Calculated properties

When V2Nb3CN4 (space group Amm2, no. 38) (+3% biaxial strain in the (010) plane) is calculated with PET-MAD-S 1.6 (machine-learned potential), the energy relative to the unstrained structure is 36.64 meV/atom and the average in-plane stress (σ_xx + σ_yy)/2 (tensile > 0) is 18.73 GPa.
When Zn3S2Se (space group P3m1, no. 156) (+1.2% biaxial strain in the (11-20) plane) is calculated with Stillinger-Weber (force field), the energy relative to the unstrained structure is 2.320 meV/atom and the average in-plane stress (σ_xx + σ_yy)/2 (tensile > 0) is 1.450 GPa.
When indium gallium zinc oxide (space group R3m, no. 160) (+0.8% biaxial strain in the (0001) plane) is calculated with r2SCAN+rVV10, the energy relative to the unstrained structure is 1.339 meV/atom and the average in-plane stress (σ_xx + σ_yy)/2 (tensile > 0) is 2.271 GPa.
We ran PET-OMAD-S+D3(BJ) (machine-learned potential) on a freestanding sheet of ordered MoS0.5Se1.5 (-0.75% biaxial strain in its plane) and found that its energy relative to the unstrained structure is 1.562 meV/atom and its mean in-plane 2D stress (positive = tensile) is -1.140 N/m.
We ran WC on cubic cadmium(II) telluride (+2.4% biaxial strain in the (001) plane, other dimensions held) and found that its energy relative to the unstrained structure is 10.14 meV/atom and its average in-plane stress (σ_xx + σ_yy)/2 (tensile > 0) is 1.927 GPa.
When a freestanding sheet of CdSiSeTe2 (+1% uniaxial strain in its plane, at right angles to a shortest lattice vector) is calculated with MACE-MPA-0 (machine-learned potential), the energy relative to the unstrained structure is -4.677 meV/atom and the 2D uniaxial stress σ (positive in tension) is -1.854 N/m.
When SnGaMo3Zr3 (space group R3, no. 146) (+2.25% uniaxial strain along [1-100], other dimensions held) is calculated with MACE-MPA-0 (machine-learned potential), the energy relative to the unstrained structure is 7.324 meV/atom and the σ_uniaxial (tensile > 0) is 5.500 GPa.
We ran MACE-MPA-0 (machine-learned potential) on InGaAl2O6 (space group Cm) (+0.5% biaxial strain in the (001) plane) and found that its energy relative to the unstrained structure is 0.400 meV/atom and its average in-plane stress (σ_xx + σ_yy)/2 (tensile > 0) is 1.155 GPa.
When Al2NP (space group R3m) (-3% uniaxial strain along [1-100]) is calculated with PBE+D3, the energy relative to the unstrained structure is 5.884 meV/atom and the σ_uniaxial (tensile > 0) is -4.231 GPa.
We ran EAM (force field) on Al7Mo6 (space group R-3m, no. 166) (-0.8% uniaxial strain along [11-20]) and found that its energy relative to the unstrained structure is 0.629 meV/atom and its σ_uniaxial (tensile > 0) is -1.553 GPa.
We ran LDA on NbZrHf2O8 (space group Pmm2, no. 25) (+2.4% biaxial strain in the (010) plane) and found that its energy relative to the unstrained structure is 12.04 meV/atom and its average in-plane stress (σ_xx + σ_yy)/2 (tensile > 0) is 7.488 GPa.
We ran GFN1-xTB (tight binding) on Ge3Sn (space group P21/m) (+1.6% biaxial strain in the (001) plane, other dimensions held) and found that its energy relative to the unstrained structure is 5.786 meV/atom and its average in-plane stress (σ_xx + σ_yy)/2 (tensile > 0) is 2.154 GPa.
When ordered AlP0.5Sb0.5 (space group R3m, no. 160) (-2.4% biaxial strain in the (11-20) plane, other dimensions held) is calculated with PET-OMAD-S (machine-learned potential), the energy relative to the unstrained structure is 13.82 meV/atom and the average in-plane stress (σ_xx + σ_yy)/2 (tensile > 0) is -3.958 GPa.
When ordered Ge0.25Si0.75O2 (space group C2/m, no. 12) (-2.4% biaxial strain in the (001) plane) is calculated with PBEsol, the energy relative to the unstrained structure is 15.74 meV/atom and the average in-plane stress (σ_xx + σ_yy)/2 (tensile > 0) is -12.74 GPa.
When MoW2O9 (space group Cmmm, no. 65) (+3.38% shear strain between [010] and [100]) is calculated with PBEsol, the energy relative to the unstrained structure is 7.655 meV/atom and the tangential stress is 4.811 GPa.
When diantimony triselenide (space group Pnma, no. 62) (+3% uniaxial strain along [010]) is calculated with PBE+D3(BJ), the energy relative to the unstrained structure is 4.464 meV/atom and the σ_uniaxial (tensile > 0) is 1.796 GPa.